DFT results

Calculations on a surface C atom (bonded to 3 H, and to C of the adsorbate; 1.8 Å above the adsorbate-free surface's top heavy atom) beside reacted acetylacetone (enol) (turned into C6H11O2 (with CH3 from the slab, on Si)) on CH3-terminated α-cristobalite SiO2(101) (4.9 Si-CH3/nm²) (adsorbed at an areal density of 0.61/nm²) with r2SCAN+rVV10 (remark: other products may be lower) yield an internuclear distance of the carbon-hydrogen bond of 1.09 Å and a carbon–carbon bond length to the adsorbed species of 1.53 Å.